Calculated properties

ordered Cd<sub>0.75</sub>Zn<sub>0.25</sub>S<sub>0.5</sub>Se<sub>0.5</sub> (Pm) by PBE → hole mass (harmonic mean over directions) 0.226 m_e
CsCl-type CsBr (Pm-3m) by PBE → mean electron mass 0.32 m_e
CsSnI2Br (Pmmm) by PET-OMat-S (machine-learned potential) → energy of formation -1.14 eV/atom
ordered InSe<sub>0.5</sub>S<sub>0.5</sub>, 2D form, two layers, parallel, Se over S by HSE06 (remark: doubtful) → electron affinity 4.48 eV